Computed values

Task: estimate the PBEsol result for the (010) face of NpPt [Cmcm] (film 15.4 angstroms in thickness).
Answer: surface energy 1.2 J m⁻²

Task: estimate the PBEsol result for the (110) face of HgSnBi2 [Fm-3m] (film 10.8 angstroms in thickness).
Answer: surface energy 0.3 J m⁻²

Q: What does PBEsol+D3 give for the (010) face of ordered AlAs0.6Sb0.4 [Cm] (film 8.3 angstroms in thickness) (remark: doubtful: it includes the strain energy of another functional's geometry)?
A: The surface energy is 0.8 J m⁻².

Task: estimate the MACE-MPA-0 (machine-learned potential) result for the (10-10) face of ZrNbAlC [P-3m1] (film 8.3 angstroms in thickness).
Answer: surface energy 2.3 J m⁻²

Q: What does HSE06 give for the (110) face of PbClBr [Pnma] (film 7.8 angstroms in thickness)?
A: The surface energy is 0.1 J m⁻².

Task: estimate the rev-vdW-DF2 result for the (11-20) face of YSiO [R-3m] (film 3.8 angstroms in thickness) (remark: doubtful: it includes the strain energy of another functional's geometry).
Answer: surface energy 1.4 J m⁻²

Task: estimate the HSE06 result for the (001) surface of IrGe4 [Ccce] (8.5 Å film) (remark: doubtful: it includes the strain energy of another functional's geometry).
Answer: surface energy 1.2 J m⁻²

Task: estimate the HSE06 result for the (11-20) surface of AuSb [R-3m] (8.2 Å film) (remark: doubtful: it includes the strain energy of another functional's geometry).
Answer: surface energy 0.3 J m⁻²